cubic yttria, aluminum-nitrogen pair (Al$_{Y}$–N$_{O}$), charge 0, C1 symmetry, local vibrational mode: the highest of 2
functional: DFT (r2SCAN)
remark: may lie within the host's longitudinal optical band
fraction of the mode's kinetic energy on one O atom 3.04 Å from the defect N atom: 0.16
fraction of the mode's kinetic energy on one O atom 1.84 Å from the defect Al atom: 0.13
kinetic energy distribution (KED) fraction for the Al atom in the defect: 0.12
fraction of the mode's kinetic energy on one O atom 2.81 Å from the defect N atom: 0.10
kinetic energy distribution (KED) fraction for the N atom in the defect: 0.04